1. Ga4PAsSb2 (space group Cm), +0.8% biaxial strain in the (001) plane: PW91 E_strained − E_unstrained 0.988 meV/atom, average in-plane normal stress (+ tensile, − compressive) 0.843 GPa
2. Cu2CdSnO4 (space group #99): PBE+U electronic DOS in a window of about ±0.2 eV centered on the Fermi energy 0.180 states/eV per atom, spin polarization around the Fermi energy -38.31 %